DFT results

Q: What does PBEsol on HSE06 geometries give for Au at the Si position (Au(Si)) in 4H-SiC (4H polytype, charge -1, spin 1, on the hexagonal site of Si, about Cs symmetry, nucleus: Si with 4 C at 1.83 to 1.89 Å, 3.16 Å from the atom with the most spin, mean of 2 alike) (remark: the ground state is unsure; the isotropic part lacks core polarization)?
A: The isotropic hyperfine interaction with the ²⁹Si nucleus is 6.35 MHz and the b(²⁹Si) (A∥ = a + 2b) is 0.14 MHz.

Q: What does r2SCAN on HSE06 geometries give for an Au substitutional next to the Fe interstitial (Au(Si)–Fe(i)) in Si (charge +1, spin 1, about Cs symmetry, nucleus: Si with 4 Si at 2.35 to 2.41 Å and 1 Fe at 2.66 Å, 2.66 Å from the atom with the most spin) (remark: may be spin-contaminated; the isotropic part lacks core polarization)?
A: The isotropic hyperfine interaction with the ²⁹Si nucleus is -7.14 MHz and the b(²⁹Si) (A∥ = a + 2b) is -1.77 MHz.

Task: estimate the r2SCAN on HSE06 geometries result for Sn on Ge's site next to a vacancy of Si in zinc-blende SiGe (F-43m) (an ordered alloy, charge 0, spin 1, about C3v symmetry, nucleus: Si with 4 Ge at 2.40 Å, 5.99 Å from the atom with the most spin, mean of 6 alike) (remark: the ground state is unsure; probably depends on the cell's size; the isotropic part lacks core polarization).
Answer: isotropic hyperfine interaction with the ²⁹Si nucleus -2.20 MHz and b(²⁹Si) (A∥ = a + 2b) -0.87 MHz

Task: estimate the r2SCAN on HSE06 geometries result for Hf at the Si position next to Sn at the Si position (Hf(Si)–Sn(Si)) in α-quartz SiO2 (charge +1, spin 1/2, about C1 symmetry, nucleus: Si with 4 O at 1.59 to 1.63 Å, 3.71 Å from the atom with the most spin, mean of 2 alike) (remark: the isotropic part lacks core polarization).
Answer: isotropic hyperfine interaction with the ²⁹Si nucleus 2.55 MHz and b(²⁹Si) (A∥ = a + 2b) -0.39 MHz